According to PBE0-D3(BJ), gaseous CoCl2(NHMe2) has an E_BS(M_S = 1/2) − E(S = 3/2) of 72.4 kJ/mol. At the ωB97M-V//PBE0-D3(BJ) level, gaseous RuCl (remark: spin-orbit coupling is treated only roughly) shows an E_BS(M_S = 1/2) − E(S = 3/2) of 61.5 kJ/mol. At the ωB97M(2)//PBE0-D3(BJ) level, gaseous RuHF4 shows an E_BS(M_S = 1/2) − E(S = 3/2) of 47.9 kJ/mol. At the r2SCAN-D4//PBE0-D3(BJ) level, gaseous ZrBr (remark: spin-orbit coupling is treated only roughly; a ground state's spin is unsure) shows an E_BS(M_S = 1/2) − E(S = 3/2) of 23.2 kJ/mol. According to ωB97M(2)//PBE0-D3(BJ), gaseous RhF4 has an energy of the broken-symmetry doublet relative to the quartet of 57.7 kJ/mol. According to ωB97M-V//PBE0-D3(BJ), gaseous Co(mmp)2 (mmp: 1-methoxy-2-methyl-2-propoxo) (remark: a ground state's spin is unsure) has an E_BS(M_S = 1/2) − E(S = 3/2) of 19.4 kJ/mol. At the ωB97M-V//PBE0-D3(BJ) level, gaseous CoCl2(C2H4) shows an E_BS(M_S = 1/2) − E(S = 3/2) of 71.7 kJ/mol. At the ωB97M(2)//PBE0-D3(BJ) level, gaseous RuHBr2 shows an E_BS(M_S = 1/2) − E(S = 3/2) of 58.1 kJ/mol.